{"formula": "ScSi2", "sg": "C2/m", "xc": "r2SCAN meta-GGA", "average volume of scandium atoms by Bader partitioning [Å^3]": 11.6, "average volume of silicon atoms by Bader partitioning [Å^3]": 20.4}